First-principles data

compound  case  theory  remark  permeation energy barrier ΔE_perm (top of the easiest pathway through the glass, with the free gas as zero) [eV]  bottleneck energy of the easiest diffusion path through the glass, relative to the most stable site [eV]  permeation-barrier zero-point correction ΔE_ZPE [eV]
amorphous SiO2  one Kr atom, at one cell's bottleneck, in a ring of 9 Si and 9 O atoms, centred 2.18 Å from the nearest atom of the undisturbed glass, closest contact Kr to O 2.70 Å  r²SCAN+rVV10  not checked against measurements; a learned potential made the glass  1.63  1.99  0.02